{"compound": "amorphous Si3N4 surface with 4.3 NH2 nm⁻² and 4.3 NH nm⁻²", "system": "reaction NH2* + HexSH → C6H13S* + NH3 (HexSH = hexanethiol), slab cell with a surface area of 1.16 nm²", "method": "r2SCAN+rVV10", "remark": "one patch of a glass that a learned potential made; the slab has a lower form", "Bader charge of the reacting Si atom at the transition state [e]": 3.10, "Bader charge of the reacting N atom at the transition state [e]": -1.42, "Bader charge of the reacting S atom at the transition state [e]": -0.63, "Bader charge of the reacting H atom at the transition state [e]": 0.46}
{"compound": "SiO2(101) surface in the α-cristobalite phase with a silanol number of 4.9 OH/nm² (single silanols)", "system": "etch step (*O)3Si(CF3) + HCl(g) → (*O)3SiCl + CHF3(g) (HCl replacing CF3), 1.63 nm² slab model", "method": "r2SCAN+rVV10", "remark": "charges from the smooth valence density", "Bader charge of the reacting Si atom at the transition state [e]": 3.14, "Bader charge of the reacting C atom at the transition state [e]": 1.73, "Bader charge of the reacting Cl atom at the transition state [e]": -0.63, "Bader charge of the reacting H atom at the transition state [e]": 0.08}